DFT results

With RPBE//rev-vdW-DF2, we obtain for the reaction CH3CH(CH3)OH* → CH3CH(CH3)O* + H* on Ir(111) precovered with 1.9 (Cp) per nm² (1.61 nm² cell) (remark: the layer has a lower arrangement that the search missed; it binds differently on the clean surface; the clean surface's cell may differ in width) an ETS(covered) − ETS(clean), both relative to the gas phase of 0.10 eV.
With RPBE//rev-vdW-DF2, we obtain for the dissociation of adsorbed SiCl4 into adsorbed SiCl3 and Cl on the O-covered, Si-terminated Mo3Si(110) surface (8.9 O nm⁻²) (1.35 nm² cell) (remark: the layer has a lower arrangement that the search missed; the layer rearranges into a higher form than its reference, and a lower one may exist; the clean surface's value is doubtful) an ETS(covered) − ETS(clean), both relative to the gas phase of 1.01 eV.